| Formula | System | Method | Remark | Result |
|---|---|---|---|---|
| SiHCl3 on tetragonal WSi2(112) with Si termination | - | r2SCAN+rVV10//rev-vdW-DF2 | the same calculation in rev-vdW-DF2 missed its lab check | adsorption energy (negative if bound) -0.41 eV; formation energy (against HCl(g), SiH4(g) and H2(g)) -2.95 eV |
| rearranged form of amorphous Si3N4 with NH2 and NH | one impact of a neutral 5 eV H atom, incident along the normal, on a line that passes 1.12 Å from N 4.2 Å below the top and 0.41 Å from Si 5.2 Å below the top, slab at 0 K, depths below the host's highest atom, negative above it | r2SCAN molecular dynamics | the total energy wasn't well conserved; one trajectory, not a mean; a learned potential made the glass | gain in potential energy (at 12.5 fs) 0.12 eV; gain in potential energy (at 14.6 fs) 0.85 eV; gain in potential energy (at 18.1 fs) 3.72 eV; gain in potential energy (at 23.1 fs) 0.74 eV; gain in potential energy (at 34.5 fs) 1.03 eV; gain in potential energy (at 46.3 fs) 0.65 eV |
| annealed fcc Rh(110) surface with 8.2 randomly deposited O atoms per nm² | averaged over 2 configurations, surface cell area 123 Å² | r2SCAN meta-GGA | - | mean Rh-O bond length between added atoms and the substrate 1.96 Å |
| amorphous HfO2 surface bearing 6.7 OH groups per nm² | tricarbonyl(trimethylenemethane)ruthenium adsorbed on a full inhibitor layer of (dimethylamino)trimethylsilane (bound by SiMe3(NMe2) + H* → SiC3H9* + C2H7N; 2.5 per nm²), less one molecule per cell,, A = 1.19 nm² per cell | r2SCAN+rVV10 | not checked against measurements; one patch of a glass that a learned potential made | molecular adsorption energy (negative if bound) -0.78 eV |